Computed values

Calculations on Th3Ni2PtAl3 (P-62m) with r2SCAN yield a cell volume per atom of 20 Å³ per atom.

With r2SCAN+rVV10, we obtain for CsBiS2 (R-3m) a cell volume per atom of 30 Å³ per atom.

Calculations on cubic Co-Ni compound Co3Ni (Pm-3m) with r2SCAN yield a net magnetic moment μ of 1.6 μB per atom.

With PBE, we obtain for La2ZnRhO6 (P21/c) a net magnetic moment μ of 0.1 μB per atom.

With HSE06, we obtain for trigonal CaCu2S2 (calcium copper sulfide) (P-3m1) a cell volume per atom of 17 Å³ per atom.

Calculations on hexagonal Gd-Au compound GdAu2 (P6222) with r2SCAN yield an E_form of -0.8 eV/atom.

Calculations on orthorhombic Tl2Cu3FeSe4 (thallium copper iron selenide) (Cmme) with r2SCAN yield a cell volume per atom of 22 Å³ per atom.

With r2SCAN, we obtain for Na3BO3 (R-3c) a net magnetic moment μ of 0.0 μB per atom.

With r2SCAN+U, we obtain for UO2Br2 (C2/m) a ρ_calc of 3.53 g cm⁻³ and an energy above the convex hull of competing phases of 54 meV per atom.

With r2SCAN+rVV10, we obtain for orthorhombic CdSnSeBr2 (Pnma) a net magnetic moment μ of 0.0 μB per atom.

With r2SCAN, we obtain for tetragonal Li3UO4 (lithium uranium oxide) (I4/mmm) a cell volume per atom of 10 Å³ per atom.

Calculations on tetragonal SrZn2N2 (strontium zinc nitride) (I41/amd) with r2SCAN yield an E_form of -0.4 eV/atom.